Simulation summary

As at the Σ3 (112)[1-10] symmetric tilt grain boundary of bcc Mo, one segregated atom for every 0.73 nm² of boundary; PBEsol (remark: the same calculation in r2SCAN missed its lab check); impurity segregation energy from substitutional solution in bulk molybdenum, energetically most favourable site (negative if bound) -0.34 eV